First-principles data

harmonic transition-state theory on optB88-vdW//rev-vdW-DF2 run on Ir(CH2CHCH2)(CO)3* + H* → Ir(CO)3* + CH3CHCH2* step on the (100) surface of Ir (remark: the same calculation in rev-vdW-DF2 missed its lab check on barriers; only an estimate, as no saddle converged) finished: log₁₀(k_1/s⁻¹), forward step, per site with θ = 1 for each adsorbed reactant, T = 200 °C = 4.3, log₁₀(k_1/s⁻¹), forward step, per site with θ = 1 for each adsorbed reactant, T = 300 °C = 5.8, log₁₀(k_1/s⁻¹), forward step, per site with θ = 1 for each adsorbed reactant, T = 400 °C = 6.8, log10 k_b (s⁻¹ per site, unit coverages) at 300 °C = 5.4
harmonic transition-state theory on RPBE//rev-vdW-DF2 run on reaction N2O* → NO* + N* on Ru(0001) precovered with 0.6 p-cymene per nm², 1.59 nm² cell, cymene: p-cymene finished: log10 of the forward rate constant in s⁻¹ at 200 °C = 12.3, log10 of the forward rate constant in s⁻¹ at 300 °C = 12.4, log10 of the forward rate constant in s⁻¹ at 400 °C = 12.5, log10 k_b (s⁻¹ per site, unit coverages) at 300 °C = -7.7
harmonic transition-state theory on rev-vdW-DF2 run on CH3CH2I(ads) → CH3CHI(ads) + H(ads) on Mo(110) at a Cl precoverage of 8.9 nm⁻², slab cell with a surface area of 1.12 nm² (remark: this method missed its lab check on clean surfaces' barriers; the layer rearranges into a higher form than its reference, and a lower one may exist) finished: log10 of the forward rate constant in s⁻¹ at 200 °C = -6.8, log10 of the forward rate constant in s⁻¹ at 300 °C = -3.5, log10 of the forward rate constant in s⁻¹ at 400 °C = -1.2, log10 k_b (s⁻¹ per site, unit coverages) at 300 °C = 9.4, log10(reaction probability per collision from the gas) at 300 °C, site blocking by the layer ignored = -17.3
harmonic transition-state theory on RPBE//rev-vdW-DF2 run on step from cyclo[C(CHCH)CH(O)CHCHCH]* and O* (initial state) to cyclo[C(CHC)CH(O)CHCHCH]* and OH* (final state) on the Rh(100) facet finished: log₁₀(k_1/s⁻¹), forward step, per site with θ = 1 for each adsorbed reactant, T = 200 °C = 4.7, log₁₀(k_1/s⁻¹), forward step, per site with θ = 1 for each adsorbed reactant, T = 300 °C = 6.1, log₁₀(k_1/s⁻¹), forward step, per site with θ = 1 for each adsorbed reactant, T = 400 °C = 7.1, log10 k_b (s⁻¹ per site, unit coverages) at 300 °C = 5.0
harmonic transition-state theory on optB88-vdW//rev-vdW-DF2 run on reaction Al(C2H5)(acac)* → Al(acac)* + C2H5* on Al-terminated NiAl(100), acac: acetylacetonate (remark: the same calculation in rev-vdW-DF2 missed its lab check on barriers; the barrier may be far too high, as the top wasn't joined to the reactant; no saddle, as the path falls straight to the products) finished: log10 of the forward rate constant in s⁻¹ at 200 °C = 0.7, log10 of the forward rate constant in s⁻¹ at 300 °C = 2.9, log10 of the forward rate constant in s⁻¹ at 400 °C = 4.4, log10 k_b (s⁻¹ per site, unit coverages) at 300 °C = 7.1